compound & system & functional & remark & result \\
\hline
noncrystalline SiO₂ surface with 4.1 OH per 100 Å² & etch step (*O)2Si(OH)2 + H2O(g) → (*O)Si(OH)3 + *OH (H2O breaking the Si-O back bond, with a neighbouring group of the surface as the proton's relay; once the site has reacted with 1 H2O), Si site with initial Si-O bond lengths of 1.61, 1.63, 1.63 and 1.63 Å, cleavage of the 1.63 Å bond, 1.45 nm² surface cell & rev-vdW-DF2//r2SCAN+rVV10 & r2SCAN+rVV10 missed its lab check on barriers; one patch of a glass that a learned potential made; one site of one small amorphous model; the surface is metastable, as it has a lower form & activation energy from the adsorbed state 1.78 eV; transition state energy E_TS referenced to the free reactants 1.06 eV; E_a,rev 1.37 eV \\
H-terminated Si(110) (one H per surface Si atom) & etch step (*Si)SiF3 + HF(g) → *SiH + SiF4(g) (HF breaking the last Si-Si back bond; once the site has reacted with 2 HF), A_cell = 1.25 nm² & HSE06-D3(BJ)//r2SCAN+rVV10 with a ωB97M-V cluster correction & r2SCAN+rVV10 missed its lab check on barriers & activation energy from the adsorbed state 1.78 eV; transition state energy E_TS referenced to the free reactants 1.60 eV \\